Simulation summary

With DFT (r2SCAN), we obtain for rhombohedral Ti2CuAl3 (space group R-3m) an E_form of -0.44 eV per atom.